DFT results

According to DFT-r2SCAN, Ti5Sn (P-62m) has a sizes of spin moments (with spin-orbit coupling, Ti) of 0.38 μB and a net spin moment (with spin-orbit coupling) of 0.39 μB per formula unit.
At the DFT-r2SCAN level, MnCo2Al4 (R-3m) shows a net magnetic moment of 0.00 μB/atom.
According to DFT-r2SCAN, intermetallic Ca2MgPt2Al3 (Cm, monoclinic) has a permittivity at 633 nm (ε1) of -7.2 and a permittivity at 633 nm (ε2) of 9.6.
At the r²SCAN+rVV10 level, Sr2AgPbCl8 (strontium silver lead chloride) (P-1, triclinic) shows a hole mass (at 8° from [1−10]) of 15 m_e and a hole mass (at 12° from [10−1]) of 26 m_e.
At the DFT-r2SCAN level, Ba3Sr7Ga4 (C2/m) shows a states at the Fermi level per eV per atom of its element (Ba 5d) of 0.54, a states at the Fermi level per eV per atom of its element (Sr 4d) of 0.44, a states at the Fermi level per eV per atom of its element (Ga 4s) of 0.010 and a states at the Fermi level per eV per atom of its element (Ga 4p) of 1.08.
According to DFT-r2SCAN, V2Pd6Pt (C2/m) has an elastic constant (C11) of 253 GPa, an elastic constant (C12) of 157 GPa, an elastic constant (C13) of 144 GPa, an elastic constant (C22) of 256 GPa, an elastic constant (C23) of 159 GPa and an elastic constant (C33) of 253 GPa.
According to DFT-r2SCAN, intermetallic ScZnSn2 (P4/mmm, tetragonal) has a unscreened plasma energy of free electrons of 6.81 eV, a least unscreened plasma energy over polarisations of 6.10 eV, a lowest plasmon of 13.96 eV, a plasmonic quality −ε1/ε2 at 633 nm of 0.57, a sunlight absorbed by an opaque piece of 28 % and a daylight through a 10 nm film of 20 %.
At the r²SCAN+U level, Ce4MgTi3O12 (cerium magnesium titanium oxide) (P-1, triclinic) shows an other spins edge below the valence band top of 3.10 eV and an other spins edge above the conduction band bottom of 0.16 eV.